First-principles data

hexagonal YbPtP (P-6m2)
functional: r2SCAN
total magnetic moment per atom: 0.00 μB/atom

YMgNi (Pmma)
functional: r2SCAN
cell volume per atom: 20.4 Å³ per atom

rhombohedral Ta₇Mo (R-3m)
functional: r2SCAN
width of the energy range where the principal components of Re ε differ in sign: 0.00 eV
average interband contribution to Im(ε) in the 800–2500 nm range: 38

orthorhombic Mn₄FeCo₃ (Immm)
functional: r2SCAN
formation energy: -0.17 eV/atom